Relaxed structures from a DFT study of interstitial O near the interface of SiO2 on 4H-SiC(1-100)

They can include metastable forms and reference structures, such as a clean host or a free molecule. Learned potentials proposed many of the starting structures, and made any amorphous part.

A periodic cell (C80H4O70Si112, net moment 2 μB), relaxed in r2SCAN:
266
Lattice="12.3112 0 0 0 10.0772 0 -0.1149 0.7693 25.09" pbc="T T T"
Si 7.63 5.107 0.104
C 7.792 7.03 0.143
C 4.621 7.174 0.143
Si 4.53 5.258 0.153
C 1.488 7.172 0.227
H 3.04 10.022 0.162
Si 10.749 5.107 0.322
Si 1.484 5.28 0.304
C 10.734 7.008 0.332
C 6.085 4.565 1.027
Si 6.097 2.68 1.123
Si 3.03 2.776 1.117
C 9.155 4.529 1.113
Si 3.059 7.758 1.123
Si 6.158 7.768 1.068
C 6.177 9.643 1.147
Si 12.299 2.644 1.152
Si 9.187 2.685 1.218
C 12.303 4.534 1.172
C 3.04 4.67 1.181
Si 9.21 7.776 1.218
Si 12.29 7.768 1.183
C 3.048 9.625 1.186
C 9.198 9.648 1.164
C 12.236 9.637 1.181
Si 1.504 0.193 2.035
Si 4.595 0.199 2.015
C 1.531 2.085 2.029
C 4.556 2.096 2.001
Si 7.665 0.188 2.084
Si 10.729 0.187 2.091
C 7.635 2.079 2.061
C 10.746 2.078 2.068
C 6.153 7.111 2.849
Si 3.048 5.248 2.941
Si 6.115 5.209 2.858
Si 9.18 5.204 2.901
Si 12.282 5.199 2.944
C 3.054 7.137 2.91
C 9.206 7.105 2.937
C 12.28 7.101 2.932
Si 1.514 2.708 3.815
Si 4.573 2.709 3.795
Si 7.652 2.704 3.824
Si 10.742 2.704 3.833
C 1.512 4.598 3.837
C 4.59 4.601 3.797
C 7.646 4.593 3.792
C 10.725 4.593 3.811
Si 1.514 7.749 3.821
Si 7.66 7.738 3.817
Si 10.75 7.737 3.84
Si 4.6 7.753 3.783
C 1.501 9.636 3.813
C 4.598 9.64 3.796
C 7.67 9.624 3.839
C 10.736 9.622 3.846
Si 3.049 0.187 4.696
Si 6.123 0.19 4.707
Si 9.203 0.185 4.734
Si 12.281 0.188 4.721
C 3.045 2.083 4.697
C 6.113 2.083 4.689
C 9.199 2.082 4.714
C 12.282 2.085 4.708
Si 1.503 5.229 5.617
Si 4.588 5.229 5.582
Si 7.656 5.227 5.585
Si 10.732 5.227 5.598
C 1.508 7.125 5.6
C 4.596 7.127 5.566
C 7.666 7.12 5.585
C 10.742 7.119 5.605
Si 3.041 2.711 6.475
Si 6.121 2.709 6.463
Si 9.205 2.711 6.495
Si 12.274 2.713 6.487
C 3.05 4.602 6.494
C 6.118 4.597 6.465
C 9.199 4.6 6.483
C 12.265 4.602 6.497
Si 3.055 7.747 6.482
Si 9.204 7.749 6.493
Si 12.278 7.748 6.503
Si 6.129 7.75 6.474
C 3.045 9.636 6.472
C 6.128 9.638 6.475
C 9.21 9.637 6.499
C 12.279 9.636 6.492
C 4.585 2.086 7.331
C 1.495 2.088 7.36
C 7.659 2.088 7.355
C 10.747 2.095 7.396
Si 1.505 10.27 7.376
Si 4.585 10.267 7.357
Si 7.667 10.272 7.372
Si 10.748 10.274 7.397
Si 6.117 5.232 8.242
C 6.138 7.125 8.239
Si 3.049 5.231 8.291
Si 9.201 5.237 8.273
Si 12.257 5.234 8.289
C 3.056 7.126 8.265
C 9.206 7.13 8.265
C 12.269 7.127 8.284
Si 1.484 2.709 9.137
Si 4.588 2.715 9.092
Si 7.657 2.72 9.131
C 7.648 4.606 9.11
Si 4.615 7.742 9.144
C 4.591 9.627 9.12
C 7.674 9.645 9.139
Si 10.748 2.724 9.193
C 1.482 4.599 9.158
C 4.603 4.604 9.175
C 10.722 4.615 9.217
Si 1.508 7.752 9.157
Si 7.669 7.758 9.151
Si 10.727 7.758 9.187
C 1.501 9.639 9.15
C 10.754 9.648 9.171
C 3.048 2.059 9.924
C 6.105 2.087 9.971
C 9.191 2.093 10.022
Si 3.056 10.239 10.016
Si 6.122 10.278 9.999
Si 9.212 10.285 10.043
C -0.018 2.11 10.113
Si -0.022 10.282 10.084
Si 1.472 5.247 10.938
Si 7.633 5.249 10.868
C 1.511 7.137 10.932
C 4.654 7.125 10.925
C 7.672 7.147 10.928
Si 4.64 5.232 11.003
Si 10.714 5.268 11.036
C 10.707 7.162 10.992
Si 3.031 2.711 11.63
Si 6.06 2.7 11.735
Si 9.204 2.7 11.799
C 3.023 4.6 11.756
C 9.11 4.578 11.792
Si 3.102 7.711 11.78
Si -0.035 7.775 11.817
Si 6.164 7.813 11.825
C 3.07 9.582 11.796
C 6.131 9.688 11.758
C 9.217 9.707 11.823
Si -0.02 2.771 11.943
C 6.201 4.572 11.898
Si 9.168 7.831 11.87
C -0.016 9.638 11.868
C 12.253 4.666 11.957
C 4.511 2.103 12.606
C 7.599 2.13 12.638
C 1.607 2.059 12.666
C 10.726 2.1 12.712
Si 1.564 10.229 12.705
Si 4.588 10.289 12.662
Si 7.646 10.34 12.666
Si 10.764 10.305 12.767
O 8.708 4.939 13.168
O 3.27 6.938 13.229
O 12.232 7.122 13.317
O 6.365 7.483 13.442
Si 2.976 5.349 13.471
O 8.956 7.566 13.49
Si 7.168 4.463 13.602
H 10.656 2.471 13.745
Si 0.052 5.53 13.675
O 7.318 2.832 13.896
O 2.122 2.536 13.961
H 4.627 9.822 14.062
Si 3.767 2.793 14.152
O 1.55 5.26 14.212
O 1.726 9.712 14.227
O 7.597 9.722 14.168
O 4.009 4.422 14.324
Si 7.633 8.09 14.322
O 10.857 9.832 14.314
O 11.356 5.162 14.875
O 6.759 5.099 14.997
O 4.21 2.105 15.513
O 2.791 7.727 15.732
Si 1.751 8.98 15.676
O 7.588 7.82 15.895
O 0.22 8.498 15.939
Si 11.187 9.421 15.853
O 11.032 3.11 16.442
Si 11.276 4.718 16.454
Si 6.182 5.189 16.53
O 5.061 6.381 16.46
O 9.887 8.762 16.48
O 11.568 0.627 16.729
Si 3.983 7.503 16.831
O 2.272 10.068 16.771
Si 4.224 2.856 16.958
O 5.529 3.776 17.009
O 2.985 3.89 17.127
O 4.616 9.005 17.102
O 0.439 4.947 17.165
O 10.075 5.416 17.226
Si 8.47 8.391 17.179
Si 11.724 2.036 17.43
O 7.361 5.425 17.543
O 0.968 2.428 17.653
Si 3.587 10.131 17.736
Si 1.533 3.936 17.828
O 4.16 1.56 17.945
O 7.721 9.678 17.897
O 3.214 7.085 18.205
Si 8.82 5.568 18.322
O 8.7 7.278 18.28
O 11.099 2.068 18.907
O 8.706 3.838 18.89
O 3.203 9.561 19.212
O 1.777 4.294 19.389
Si 7.962 10.084 19.471
Si 3.294 7.971 19.558
O 9.558 9.726 19.58
O 7.755 1.581 19.91
O 9.265 5.667 19.92
O 4.738 7.654 20.201
Si 8.491 3.045 20.271
O 11.644 8.075 20.345
O 6.99 9.132 20.416
Si 11.266 2.082 20.509
O 2.028 7.583 20.464
Si 10.642 9.318 20.688
Si 1.165 4.279 20.877
O 0.161 3.024 21.043
Si 6.08 7.935 21.047
O 11.547 10.631 21.009
O 9.858 2.619 21.071
O 0.377 5.683 21.116
Si 0.565 7.289 21.069
O 6.891 6.554 21.257
O 7.776 4.021 21.429
O 2.411 4.084 21.948
O 9.652 8.96 21.927
Si 7.859 5.522 22.053
O 9.239 6.38 22.43
O 5.516 8.287 22.534
O 0.577 7.878 22.58
Si 9.347 7.866 23.02
O 2.939 8.922 23.102
Si 2.732 4.478 23.473
Si 1.402 8.773 23.616
Si 4.485 8.896 23.582
O 4.08 5.398 23.742
O 7.34 5.381 23.655
O 0.782 10.294 23.682
O 4.966 10.464 23.724
O 7.647 0.891 23.847
O 10.502 0.863 23.878
O 1.454 5.402 23.904
O 8.006 8.278 23.924
H 10.725 5.462 24.005
O 10.585 8.158 24.067
Si 11.991 1.035 24.544
Si 6.168 1.102 24.531
Si 9.074 1.202 24.572
O 2.857 3.244 24.569
O 5.949 2.707 24.74
O -0.088 2.653 24.762
O 9.085 2.818 24.808

A periodic cell (C80H4O70Si112, charge -2), relaxed in r2SCAN:
266
Lattice="12.3112 0 0 0 10.0772 0 -0.1149 0.7693 25.09" pbc="T T T"
Si 7.628 5.133 0.169
Si 4.565 5.264 0.176
C 1.506 7.183 0.242
C 4.626 7.182 0.153
H 3.055 10.032 0.178
Si 1.49 5.292 0.328
C 7.757 7.069 0.259
Si 10.736 5.143 0.365
C 10.738 7.037 0.365
Si 6.106 2.712 1.139
Si 3.04 2.79 1.143
C 6.068 4.582 1.117
Si 3.078 7.762 1.119
Si 6.178 7.762 1.07
Si -0.006 2.66 1.169
Si 9.198 2.72 1.236
C -0.004 4.545 1.191
C 9.175 4.552 1.196
C 3.046 4.681 1.199
Si 9.214 7.759 1.208
Si 12.284 7.762 1.167
C 3.058 9.633 1.202
C 12.249 9.642 1.198
C 6.175 9.653 1.173
C 9.209 9.66 1.192
Si 1.512 0.2 2.04
Si 4.608 0.212 2.024
C 1.538 2.094 2.048
C 4.561 2.107 2.026
Si 7.676 0.199 2.087
Si 10.735 0.196 2.097
C 7.643 2.094 2.076
C 10.76 2.088 2.091
Si 6.112 5.224 2.892
Si 9.194 5.221 2.936
C 3.066 7.149 2.923
C 6.151 7.126 2.882
C 12.292 7.113 2.943
Si 12.289 5.211 2.956
Si 3.058 5.26 2.955
C 9.219 7.121 2.972
Si 1.522 2.721 3.825
Si 4.579 2.725 3.806
Si 7.66 2.723 3.829
Si 10.754 2.72 3.843
C 4.587 4.614 3.838
C 7.652 4.609 3.829
C 10.743 4.606 3.849
Si 7.672 7.748 3.817
Si 10.757 7.745 3.839
Si 1.522 7.759 3.818
Si 4.612 7.764 3.789
C 1.511 9.647 3.827
C 4.603 9.654 3.814
C 1.52 4.611 3.857
C 7.678 9.639 3.854
C 10.749 9.635 3.862
Si -0.02 0.201 4.723
Si 3.058 0.2 4.699
Si 6.133 0.204 4.707
Si 9.213 0.199 4.732
C -0.018 2.098 4.727
C 3.052 2.096 4.716
C 6.121 2.097 4.704
C 9.209 2.097 4.728
Si 1.513 5.244 5.626
Si 4.592 5.245 5.599
Si 7.666 5.244 5.597
Si 10.748 5.243 5.612
C 1.519 7.139 5.612
C 4.602 7.142 5.586
C 7.675 7.137 5.603
C 10.758 7.135 5.621
Si -0.026 2.728 6.494
Si 3.05 2.726 6.482
Si 6.131 2.726 6.466
Si 9.216 2.728 6.497
C 3.057 4.617 6.518
C 6.126 4.614 6.485
C 9.211 4.617 6.503
C 12.279 4.617 6.519
Si -0.021 7.763 6.506
Si 3.064 7.762 6.485
Si 6.139 7.766 6.476
Si 9.216 7.764 6.493
C -0.02 9.651 6.502
C 3.055 9.651 6.484
C 6.137 9.654 6.485
C 9.221 9.653 6.508
C 4.595 2.102 7.342
C 1.505 2.103 7.374
C 7.67 2.105 7.365
C 10.758 2.112 7.407
Si 1.517 10.285 7.376
Si 4.596 10.283 7.356
Si 7.677 10.288 7.37
Si 10.76 10.29 7.394
Si 6.128 5.25 8.249
C 6.148 7.142 8.249
Si 3.059 5.248 8.3
Si 9.214 5.254 8.279
Si 12.27 5.251 8.297
C -0.028 7.144 8.296
C 3.066 7.142 8.277
C 9.22 7.148 8.274
Si 1.496 2.726 9.142
Si 4.6 2.733 9.095
Si 7.668 2.738 9.132
C 7.66 4.625 9.122
Si 4.626 7.759 9.144
Si 7.681 7.776 9.149
C 4.603 9.645 9.124
C 7.684 9.663 9.142
Si 10.76 2.743 9.195
C 1.494 4.616 9.174
C 4.615 4.621 9.188
C 10.735 4.634 9.23
Si 1.522 7.769 9.161
Si 10.741 7.776 9.186
C 1.515 9.657 9.155
C 10.767 9.666 9.172
C 3.061 2.077 9.933
C 6.117 2.106 9.978
C 9.202 2.111 10.027
Si 3.07 10.257 10.014
Si 6.134 10.298 9.995
Si 9.223 10.305 10.035
C -0.006 2.129 10.12
Si -0.008 10.3 10.076
Si 1.486 5.265 10.945
Si 7.648 5.267 10.874
C 4.666 7.143 10.928
C 1.526 7.155 10.94
C 7.685 7.166 10.927
Si 4.656 5.25 11.006
Si 10.726 5.288 11.041
C 10.723 7.181 10.994
Si 3.046 2.73 11.635
Si 6.075 2.72 11.739
Si 9.215 2.723 11.8
C 3.038 4.618 11.764
C 9.126 4.598 11.797
Si 3.117 7.729 11.781
Si -0.021 7.794 11.816
Si 6.176 7.833 11.814
C 3.085 9.601 11.797
C 6.143 9.707 11.754
C 9.229 9.727 11.812
Si -0.007 2.79 11.946
C 6.215 4.592 11.907
Si 9.182 7.852 11.858
C 0.001 9.658 11.856
C -0.044 4.686 11.966
C 4.525 2.122 12.614
C 7.614 2.15 12.637
C 1.621 2.079 12.669
C 10.739 2.118 12.71
Si 1.577 10.248 12.695
Si 4.603 10.308 12.66
Si 10.779 10.324 12.742
Si 7.66 10.363 12.653
O 8.723 4.953 13.179
O 3.29 6.957 13.23
O 12.249 7.143 13.318
O 6.373 7.503 13.43
Si 2.996 5.368 13.472
O 8.969 7.586 13.476
Si 7.185 4.476 13.612
H 10.669 2.476 13.748
Si 0.071 5.552 13.68
O 7.325 2.845 13.903
O 2.136 2.55 13.969
H 4.641 9.839 14.06
Si 3.781 2.811 14.159
O 1.571 5.283 14.214
O 1.737 9.72 14.213
O 7.611 9.744 14.152
O 4.022 4.44 14.331
Si 7.644 8.112 14.299
O 10.894 9.827 14.273
O 11.391 5.19 14.893
O 6.776 5.119 15.004
O 4.222 2.129 15.523
O 2.821 7.746 15.715
Si 1.774 8.992 15.662
Si 11.223 9.445 15.816
O 7.595 7.836 15.861
O 0.244 8.503 15.929
O 9.899 8.836 16.428
O 11.084 3.154 16.472
Si 11.342 4.758 16.481
Si 6.217 5.207 16.549
O 5.069 6.381 16.478
O 11.651 0.677 16.625
O 2.301 10.093 16.738
Si 3.992 7.508 16.839
Si 4.268 2.869 16.975
O 5.581 3.777 17.007
Si 8.492 8.418 17.13
O 4.627 9.008 17.119
O 3.051 3.921 17.18
O 0.521 4.978 17.16
O 10.19 5.497 17.276
Si 11.79 2.045 17.409
O 1.031 2.453 17.627
O 7.385 5.466 17.559
Si 3.596 10.142 17.733
O 7.736 9.703 17.829
O 4.192 1.562 17.945
Si 1.586 3.958 17.853
O 3.179 7.101 18.186
O 8.748 7.297 18.183
Si 8.878 5.567 18.33
O 8.818 3.823 18.672
O 11.193 1.964 18.885
O 3.149 9.58 19.189
O 1.782 4.293 19.421
Si 7.931 10.118 19.408
Si 3.236 7.988 19.547
O 9.508 9.72 19.602
O 7.741 1.63 19.75
O 9.218 5.852 19.938
Si 8.511 3.081 20.061
O 4.677 7.691 20.183
O 6.877 9.248 20.327
O 1.945 7.597 20.404
O 11.567 8.073 20.423
Si 11.258 2.054 20.496
Si 10.547 9.31 20.762
O 9.838 2.643 20.937
Si 1.149 4.274 20.909
O 0.15 3.007 21.035
O 6.943 6.669 21.029
Si 6.054 7.995 20.984
O 7.781 4.127 21.122
O 0.354 5.677 21.126
Si 0.517 7.293 21.095
O 11.478 10.62 21.059
Si 8.25 5.711 21.222
O 2.389 4.081 21.98
O 9.533 8.985 21.975
O 9.217 6.417 22.363
O 5.504 8.289 22.484
O 0.623 7.871 22.595
Si 9.269 7.854 23.081
O 2.957 8.939 23.111
Si 2.733 4.486 23.507
Si 1.424 8.777 23.638
Si 4.513 8.885 23.584
O 0.791 10.297 23.695
O 5 10.453 23.729
O 4.075 5.401 23.77
O 7.356 5.378 23.813
O 7.659 0.923 23.88
O 10.513 0.865 23.901
O 1.45 5.403 23.929
O 10.586 8.099 24.034
O 7.95 8.279 23.968
H 10.672 5.471 24.054
Si 11.999 1.037 24.565
Si 6.177 1.111 24.559
Si 9.087 1.213 24.607
O 2.855 3.246 24.595
O -0.074 2.656 24.782
O 5.923 2.709 24.772
O 9.127 2.827 24.842

A periodic cell (C80H4O70Si112, charge -1, net moment 1 μB), relaxed in r2SCAN:
266
Lattice="12.3112 0 0 0 10.0772 0 -0.1149 0.7693 25.09" pbc="T T T"
Si 7.638 5.155 0.137
C 4.613 7.193 0.148
Si 4.538 5.279 0.162
C 7.766 7.07 0.193
C 1.499 7.188 0.231
H 3.046 10.036 0.166
Si 10.765 5.152 0.339
Si 1.49 5.298 0.31
C 10.751 7.045 0.366
C 6.089 4.582 1.037
Si 6.172 7.773 1.044
Si 6.105 2.699 1.126
Si 3.038 2.791 1.123
C 9.166 4.55 1.119
Si 3.066 7.77 1.117
Si -0.005 2.661 1.156
Si 9.197 2.708 1.218
C 0.002 4.547 1.178
C 3.046 4.684 1.184
Si 9.219 7.761 1.189
Si 12.29 7.768 1.174
C 3.054 9.639 1.191
C 12.245 9.648 1.187
C 6.177 9.659 1.15
C 9.202 9.66 1.169
Si 1.509 0.205 2.034
Si 4.605 0.212 2.013
C 1.538 2.098 2.033
C 4.563 2.111 2.004
Si 7.675 0.198 2.077
Si 10.732 0.195 2.086
C 7.643 2.096 2.061
C 10.754 2.091 2.07
C 6.156 7.127 2.849
Si 6.122 5.227 2.861
Si 9.19 5.223 2.903
Si 12.293 5.214 2.946
Si 3.056 5.263 2.943
C 9.216 7.12 2.945
C 12.295 7.115 2.939
C 3.063 7.151 2.913
Si 1.523 2.721 3.814
Si 4.581 2.724 3.794
Si 7.66 2.719 3.821
Si 10.751 2.717 3.83
C 1.522 4.611 3.842
C 4.597 4.614 3.802
C 7.654 4.607 3.796
C 10.736 4.605 3.815
Si 7.672 7.748 3.804
Si 10.756 7.745 3.83
Si 1.522 7.761 3.818
Si 4.612 7.765 3.776
C 1.51 9.649 3.817
C 7.677 9.637 3.839
C 10.745 9.635 3.847
C 4.605 9.654 3.798
Si -0.022 0.2 4.716
Si 3.058 0.2 4.693
Si 6.133 0.202 4.701
Si 9.211 0.197 4.727
C -0.021 2.098 4.71
C 3.054 2.097 4.7
C 6.122 2.096 4.69
C 9.208 2.095 4.715
Si 1.514 5.244 5.615
Si 4.597 5.244 5.58
Si 7.666 5.243 5.581
Si 10.743 5.242 5.595
C 1.519 7.138 5.604
C 4.605 7.141 5.568
C 7.674 7.135 5.585
C 10.754 7.133 5.606
Si -0.028 2.726 6.484
Si 3.05 2.725 6.472
Si 6.131 2.723 6.458
Si 9.214 2.725 6.49
C 3.06 4.615 6.497
C 6.128 4.611 6.466
C 9.209 4.614 6.484
C 12.275 4.616 6.498
Si -0.024 7.761 6.499
Si 3.065 7.761 6.479
Si 6.139 7.764 6.469
Si 9.214 7.762 6.486
C -0.023 9.65 6.493
C 3.055 9.65 6.474
C 6.137 9.652 6.475
C 9.219 9.651 6.498
C 4.595 2.099 7.331
C 1.504 2.101 7.36
C 7.669 2.102 7.355
C 10.756 2.11 7.396
Si 1.515 10.283 7.371
Si 4.595 10.281 7.352
Si 7.676 10.285 7.368
Si 10.758 10.287 7.391
Si 6.128 5.247 8.238
C 6.148 7.139 8.24
Si 3.06 5.245 8.288
Si 12.267 5.248 8.285
Si 9.212 5.251 8.269
C -0.032 7.142 8.286
C 3.067 7.14 8.267
C 9.216 7.144 8.265
Si 1.494 2.723 9.133
Si 4.599 2.729 9.088
Si 7.667 2.734 9.127
C 7.659 4.621 9.109
Si 4.626 7.756 9.141
Si 7.679 7.772 9.148
C 4.601 9.641 9.119
C 1.511 9.653 9.15
C 7.684 9.659 9.139
Si 10.758 2.738 9.189
C 1.493 4.613 9.157
C 4.615 4.618 9.175
C 10.733 4.63 9.216
Si 1.519 7.766 9.154
Si 10.737 7.773 9.184
C 10.764 9.662 9.17
C 3.058 2.074 9.922
C 6.115 2.101 9.97
C 9.201 2.107 10.021
Si 3.066 10.253 10.012
Si 6.133 10.293 9.995
Si 9.222 10.3 10.039
C -0.008 2.125 10.112
Si -0.012 10.296 10.08
Si 1.484 5.261 10.933
Si 7.646 5.263 10.866
C 4.666 7.14 10.925
C 1.523 7.152 10.932
C 7.684 7.162 10.929
Si 4.654 5.246 10.999
Si 10.724 5.284 11.031
C 10.718 7.177 10.992
Si 3.043 2.726 11.625
Si 6.074 2.715 11.732
Si 9.213 2.717 11.796
C 3.035 4.615 11.753
C 9.124 4.592 11.787
Si 3.114 7.725 11.777
Si -0.024 7.79 11.814
Si 6.176 7.828 11.823
C 3.08 9.596 11.795
C 6.142 9.702 11.756
C 9.227 9.722 11.822
Si -0.009 2.786 11.938
C 6.213 4.587 11.896
Si 9.178 7.847 11.869
C -0.006 9.653 11.868
C -0.046 4.68 11.951
C 4.522 2.118 12.603
C 7.611 2.146 12.634
C 1.619 2.075 12.662
C 10.738 2.116 12.709
Si 1.574 10.246 12.7
Si 4.599 10.304 12.657
Si 7.656 10.358 12.661
Si 10.773 10.322 12.764
O 8.719 4.958 13.165
O 3.282 6.953 13.227
O 12.244 7.136 13.315
O 6.376 7.505 13.444
Si 2.99 5.363 13.465
O 8.966 7.588 13.492
Si 7.183 4.476 13.598
H 10.668 2.487 13.742
Si 0.067 5.542 13.665
O 7.324 2.847 13.896
O 2.135 2.551 13.959
Si 3.78 2.809 14.146
H 4.637 9.839 14.058
O 1.564 5.275 14.208
O 1.734 9.734 14.226
O 7.607 9.745 14.165
O 4.022 4.438 14.321
Si 7.644 8.114 14.323
O 10.869 9.851 14.314
O 11.374 5.164 14.864
O 6.774 5.117 14.993
O 4.223 2.125 15.51
O 2.804 7.749 15.724
Si 1.762 9 15.672
O 7.598 7.852 15.898
O 0.232 8.516 15.937
Si 11.199 9.441 15.853
O 11.045 3.121 16.443
Si 11.286 4.729 16.443
O 5.077 6.404 16.448
Si 6.199 5.211 16.526
O 9.897 8.789 16.483
O 11.588 0.644 16.728
Si 4 7.525 16.821
O 2.284 10.087 16.768
Si 4.234 2.878 16.953
O 5.537 3.801 17.006
O 2.992 3.909 17.121
O 4.631 9.029 17.088
O 0.445 4.961 17.164
O 10.073 5.434 17.187
Si 8.479 8.419 17.186
Si 11.738 2.051 17.435
O 7.375 5.447 17.539
O 0.981 2.446 17.654
Si 3.602 10.151 17.731
Si 1.544 3.955 17.83
O 4.171 1.582 17.939
O 7.736 9.707 17.909
O 3.232 7.107 18.193
Si 8.843 5.585 18.314
O 8.709 7.298 18.276
O 11.113 2.083 18.91
O 8.711 3.865 18.889
O 3.224 9.578 19.206
O 1.796 4.311 19.388
Si 7.976 10.113 19.489
Si 3.316 7.986 19.552
O 9.57 9.748 19.591
O 7.773 1.614 19.923
O 9.374 5.695 19.881
O 4.766 7.669 20.177
Si 8.507 3.088 20.282
O 11.66 8.103 20.347
O 2.043 7.595 20.442
O 6.994 9.162 20.422
Si 11.279 2.1 20.515
Si 10.646 9.333 20.712
Si 1.181 4.3 20.88
O 0.181 3.04 21.036
O 11.552 10.652 21.017
O 9.877 2.656 21.071
O 0.393 5.703 21.103
Si 0.582 7.311 21.065
Si 6.092 7.957 21.055
O 6.907 6.577 21.261
O 7.807 4.077 21.434
O 9.653 8.974 21.936
O 2.424 4.106 21.951
Si 7.866 5.566 22.101
O 9.246 6.415 22.443
O 5.491 8.3 22.522
O 0.616 7.891 22.569
Si 9.362 7.902 23.071
O 2.941 8.959 23.106
Si 2.741 4.497 23.483
Si 1.407 8.789 23.627
Si 4.484 8.913 23.593
O 4.09 5.414 23.749
O 7.336 5.414 23.684
O 0.782 10.309 23.682
O 4.979 10.479 23.723
O 7.653 0.918 23.851
O 10.507 0.882 23.882
O 1.461 5.415 23.909
O 7.993 8.291 23.912
H 10.734 5.492 24.027
O 10.646 8.155 24.047
Si 6.176 1.117 24.54
Si 11.994 1.045 24.553
Si 9.079 1.215 24.585
O 2.864 3.258 24.572
O 5.951 2.724 24.743
O -0.079 2.664 24.767
O 9.094 2.835 24.811
